Computed values

formula; space group; method; remark; ΔH_mix relative to RhSn₂ (I4/mcm) and RhPb₂ (I4/mcm) [meV atom⁻¹]
orthorhombic PbSn₃Rh₂; Fmm2, No. 42; OFR2; doubtful: it includes the strain energy of another functional's geometry; 13.95